Simulation summary

low-density amorphous structure of InGaZnO4 at 5.53 grams per cubic centimetre, Ga atom (bonded to 4 O; 2.67 Å from the defect) at interstitial H (charge -1; as a hydroxyl; nearest metals Ga at 2.4 Å, Zn at 2.5 Å, Ga at 2.7 Å, In at 2.9 Å and Zn at 3.0 Å) by HSE06 on r²SCAN geometries (remark: such values missed their lab check; a learned potential made the glass; metals trap two of the electrons, and in HSE06 such forms are almost never as stable as charge +1; includes a lasting rearrangement of the glass) => quadrupole coupling C_Q of ⁷¹Ga -17.2 MHz
Ga2O3 in the amorphous phase, Ga atom (neighbours O at 1.92, 1.97, 1.97, 2.00, 2.01 and 2.12 Å; nearest metal Ga at 2.89 Å; 3.63 Å from the defect) at interstitial H (charge +1; as a hydroxyl; nearest metals Ga at 2.4 Å, Ga at 2.5 Å, Ga at 2.8 Å, Ga at 3.3 Å and Ga at 3.3 Å) by r2SCAN meta-GGA (remark: such values missed their lab check; a learned potential made the glass; includes a lasting rearrangement of the glass) => quadrupole coupling C_Q of ⁷¹Ga -11.0 MHz, field-gradient asymmetry η 0.55